{"compound": "the aqueous cleavage of the Ge-O bond of Ge(OH)2F-OSiH3 (a cluster model of SiGe's oxide) by HF", "system": "3 further explicit waters, etchant at 1 mol/L, associative path", "method": "PBE0-D3(BJ)/SMD//B3LYP-D4", "remark": "this method missed its lab check", "Gibbs energy of the fourth intermediate relative to the separated reactants (adduct, 25 °C) [kJ/mol]": 35.2, "Gibbs energy of the fifth transition state relative to the separated reactants (Ge-O breaks, 25 °C) [kJ/mol]": 38.5, "Gibbs energy of the product complex relative to the separated reactants (25 °C) [kJ/mol]": 12.0}